DFT results

Crystal; Symmetry; Functional; Remark; Polycrystalline shear wave velocity [km s⁻¹]; Debye characteristic temperature from elastic data [K]
monoclinic copper chromium indium oxide (Cu2CrInO4); C2/m; DFT (r2SCAN); not the ground state; 2.843; 413.1
triclinic SrGaB2S3O3; P1; DFT-PBEsol; -; 2.928; 394.6
monoclinic Rb2NaInI2Cl2; P2/m; DFT-PBEsol; -; 1.356; 135.2
triclinic Mg2Zn4Se4STe; P1; PET-MAD-S 1.6 (machine-learned potential); -; 2.275; 261.7
SrAgI2Br; C2; hybrid DFT (HSE06); -; 1.250; 125.1
tetragonal intermetallic Y6Pd2Li3Ag; I4mm; MACE-MPA-0 (machine-learned potential); -; 2.146; 247.2
monoclinic Zr3Ti6C2N; C2/m; PET-MAD-S 1.6 (machine-learned potential); -; 3.913; 518.3
monoclinic lanthanum yttrium indium oxide (La3YIn4O12); Pm; SevenNet-0 (machine-learned potential); -; 2.740; 377.8
monoclinic Ba2H2Br3Cl; Pm; PET-OMat-S (machine-learned potential); -; 1.468; 159.8
monoclinic intermetallic YCo3NiSn; P2/m; PET-OMat-S (machine-learned potential); -; 2.664; 355.6
monoclinic Au4SnSiS6; Cm; DFT-PBEsol; -; 1.018; 116.2
BeZn5SSe5; Pm; DFT-PBEsol; -; 2.518; 304.0
monoclinic tin lead silicide (Sn2PbSi5); Cm; MACE-MPA-0 (machine-learned potential); -; 2.210; 249.1
monoclinic BaSrAg2S2Se; Cm; PET-OMat-S (machine-learned potential); -; 1.980; 217.6
orthorhombic hafnium silicide (HfSi); Cmcm; DFT-PBEsol; -; 3.093; 400.5
orthorhombic Be2Zn2STe3; Pmm2; BLYP+D4; -; 2.558; 298.0
Li2SrPbAs2; P-3m1; DFT-PBEsol; -; 2.327; 273.1
InAl3SbAs3; P3m1; DFT-PBEsol; -; 2.678; 301.4
orthorhombic intermetallic TiIr; Cmmm; DFT-PBEsol; -; 2.425; 332.4
Ba7SrO8; P-6m2; rigid-ion Morse (force field); -; 2.138; 259.9
monoclinic Fr3HBrCl; C2/m; DFT-PBEsol; -; 1.037; 99.04
orthorhombic BAl2N3; Cmc21; DFT-PBEsol; -; 6.772; 1086
monoclinic Ba3NF3; P21/m; DFT-PBEsol; -; 2.003; 237.3
orthorhombic CdHg3S3Te; Pmn21; DFT-PBEsol; -; 1.434; 160.0
rhombohedral molybdenum tungsten oxide (MoW3O6); R3; DFT-PBEsol; -; 3.944; 596.9
rhombohedral intermetallic Ca2Co3Cu; R-3m; DFT-PBEsol; -; 2.777; 373.2
rhombohedral InAl4As4Sb; R3m; DFT-PBEsol; -; 2.815; 318.9
trigonal InAl2P2As; P3m1; DFT-PBEsol; -; 3.211; 375.7
orthorhombic Mg4STe3; Amm2; DFT-PBEsol; -; 1.925; 206.7
triclinic Be2SiGeP3Sb; P1; DFT-PBEsol; -; 3.959; 492.6
Cs2Cd2SPo2; C2/m; DFT-PBEsol; -; 1.179; 116.3
tetragonal titanium cobalt hydride (Ti2CoH2); I4/mmm; DFT-PBEsol; -; 3.379; 537.3